First-principles data

## NH3⁺ formation by elimination of neutral BH2 from gas-phase BH2(NH3)⁺
ωB97M-V//ωB97X-D3(BJ) results
remark: not checked against measurements
energy of dissociation at 0 K: 5.87 eV

## 4-layer stack of MoSi2N4 in AbBcBbA BcCaCcB CaAbAaC AbBcBbA stacking, stacking notation starts at the bottom, capitals mark anions
optB86b-vdW results
remark: not checked against measurements
mean electrostatic potential at the atomic positions in layer 2 referenced to that in layer 1 (bottom layer counted first): 138.1 mV
mean electrostatic potential at the atomic positions in layer 3 referenced to that in layer 2 (bottom layer counted first): 138.3 mV
mean electrostatic potential at the atomic positions in layer 4 referenced to that in layer 3 (bottom layer counted first): 134.2 mV

## germanium (Ge) (space group Fd-3m, No. 227), struck Ge lattice atom, PKA coordinated by 4 Ge, 144-atom supercell, 0 K, recoil direction [-1 -0.52 -0.09], 43° from the direction to a bonded neighbor, impact parameter 1.2 Å with the Ge atom 3.8 Å ahead
r2SCAN molecular dynamics results
peak kinetic energy of the most energetic secondary recoil for a primary recoil of 6.91 eV: 2.1 eV
peak kinetic energy of the most energetic secondary recoil for a primary recoil of 8.29 eV: 1.7 eV
peak kinetic energy of the most energetic secondary recoil for a primary recoil of 9.95 eV: 2.0 eV
peak kinetic energy of the most energetic secondary recoil for a primary recoil of 11.9 eV: 2.2 eV
peak kinetic energy of the most energetic secondary recoil for a primary recoil of 14.3 eV: 2.4 eV
peak kinetic energy of the most energetic secondary recoil for a primary recoil of 15.7 eV: 2.2 eV

## vacuum-separated ZrO2 (111) slab containing 5 cation planes and constructed from the non-centrosymmetric orthorhombic structure (space group Pca2_1), polar axis [001], replacements of 3 O by 2 N, 1 per side per 46 Å² cell
LDA on r2SCAN+rVV10 geometries results
remark: not checked against measurements; it may have no barrier to the lower form; only metastable
vacuum level of the positively polarized surface relative to the negatively polarized surface: 0.15 eV

## polar o-phase of Hf0.5Zr0.5O2 (Pca2₁), (111) thin film under -1% biaxial strain, one quasirandom Hf16Zr16O64 supercell
PBEsol results
remark: not checked against measurements
lattice parameter a: 5.217 Å
lattice constant b: 5.017 Å
c-axis lattice constant: 5.040 Å

## beta-silicon nitride (space group P63/m, No. 176), iridium interstitial (Ir(i)), spin state with total moment 1 μB for defect charge 0 and 0 μB for defect charge -1
HISS results
remark: the carrier changes its orbital on the way; from an extrapolated curve; such barriers missed their lab check, and real ones can be far lower
classical hole-capture energy barrier from the crossing of the configuration-coordinate curves, initial charge -1: 1.40 eV

## fluorite-type Ga2Pt (space group Fm-3m, No. 225), structure optimized with r2SCAN
LAK results
ballistic-limit conductance per cross-sectional area, current crossing the (001) plane: 0.938 ×10¹⁵ S/m²
ballistic-limit conductance per cross-sectional area, current crossing the (110) plane: 0.890 ×10¹⁵ S/m²
ballistic-limit conductance per cross-sectional area, current crossing the (111) plane: 0.930 ×10¹⁵ S/m²

## amorphous 4:1:1 indium-gallium-zinc oxide, O atom (bonded to 4 In; 3.37 Å from the defect) at an O vacancy (charge 0; the missing O was bonded to 3 In and 1 Zn; nearest metals Zn at 1.9 Å, In at 2.0 Å, In at 2.1 Å, In at 2.3 Å and In at 3.7 Å)
LAK on r2SCAN geometries results
remark: such values missed their lab check; a learned potential made the glass; it may ionize in a larger cell
¹⁷O quadrupolar coupling constant C_Q: -2.80 MHz